Calculated properties

At the r2SCAN+rVV10 level, single Ga atom on free-standing ML 1T-HfSe2 with a top-bottom Se vacancy pair at the shortest possible separation (remark: not checked against measurements; may not be converged; the empty opening is metastable; assumes that the spin changes freely; leaving the opening costs more) shows a trans-sheet penetration energy barrier measured from the as-landed position of 0.14 eV.